When the reaction MoOCl4 → MoOCl3* + Cl* at a full inhibitor layer of trimethoxy(propyl)silane (bound by Si(nPr)(OMe)3 → SiC5H13O2* + CH2O* + ½ H2; 2.0 per nm²), less one molecule per cell, on clean W(110) surface (1.48 nm² surface unit cell) is calculated with r2SCAN+rVV10 (remark: an unconfirmed saddle; other bonds change too; the reference layer relaxed to a lower form), the length of the reacting Mo–Cl bond in the transition-state structure is 2.81 Å, the length of the reacting Mo–W bond in the transition-state structure is 2.69 Å and the length of the reacting Cl–W bond in the transition-state structure is 2.75 Å.
We ran r2SCAN+rVV10 on the reaction MoCl5 → MoCl4* + Cl* at a full inhibitor layer of methanesulfonic acid (bound by MeSO3H → CH3SO3* + ½ H2; 5.9 per nm²), less one molecule per cell, on bare Mo(110) (1.54 nm² cell) (remark: an unconfirmed saddle; the reference layer relaxed to a lower form) and found that its smaller reactive Mo-Cl separation at the transition state is 2.39 Å and its TS Mo···Cl distance, longer reacting contact is 3.13 Å.